DFT results

formula; space group; case; functional; remark; result
Ag2SiSe3; Cmc21; (100) surface, 12.0 Å film; revTPSS; doubtful: it includes the strain energy of another functional's geometry; E_surf 0.03 J m-2
MgPt2In; P4/mmm, no. 123; Ag on the Pt site, sublattice concentration 1/16; HSE06; doubtful: it includes the strain energy of another functional's geometry; energy of substitution 1.69 eV
Co6Ni3Cu; Amm2, no. 38; neutral vacant Co site (next to 7 Co, 1 Cu and 4 Ni), supercell size: 30 atoms; PBEsol; -; "N(E) within ~0.4 eV of EF 1.034 states/eV per atom; spin polarisation of the electronic states near the Fermi level -66.32 %; net spin magnetisation per cell 34.02 μ_B; largest local magnetic moment (spin contribution) 1.755 μ_B"
ZrNbMoN3; P-3m1, no. 164; neutral antisite Mo on the Nb sublattice, 48-atom cell, chemical potentials of the pure elements; HSE06; doubtful: it includes the strain energy of another functional's geometry; defect formation enthalpy ΔHf 2.03 eV
CaGeP2O8; C2/c; neutral Ca vacancy, 48-atom cell; SOGGA11; doubtful: the moment doesn't fit the electron count, so bands are partly filled on this k-mesh; "net spin magnetisation per cell 1.71 μ_B; largest local magnetic moment (spin contribution) 0.244 μ_B"
lithium zirconium oxide (Li2ZrO3); Cmmm, no. 65; (100) surface plane, 6.3 Å thick film; HSEsol; -; electron affinity (EA) 2.11 eV
RbCaCl3; P4/mbm; (101) surface, 8.7 Å film; LAK; -; electron affinity (EA) 2.26 eV
Ti2NbZn3; P4/mmm, no. 123; Ta on the Ti site, sublattice concentration 1/8; HSE06; -; energy of substitution 0.29 eV
HfMn4Ga; F-43m, no. 216; neutral vacant Hf site, supercell size: 24 atoms; r²SCAN+rVV10; -; "N(E) within ~0.4 eV of EF 1.120 states/eV per atom; spin polarisation of the electronic states near the Fermi level 0.41 %; net spin magnetisation per cell 35.04 μ_B; largest local magnetic moment (spin contribution) 2.844 μ_B"
ScAg3Al2; P6_3/mmc, no. 194; neutral C interstitial defect, supercell size: 36 atoms; r2SCAN; -; maximum host-atom displacement 0.361 Å
WMo3S2Te6; Cm, no. 8; -; OFR2; -; "theoretical widest band gap in the vicinity of the Fermi level 0.582 eV; theoretical electronic gap between occupied and empty levels 0.582 eV"
Ag2Te2Se; C2/m; (001) surface, 17.1 Å film; HSE06; -; theoretical electronic band gap 0.00 eV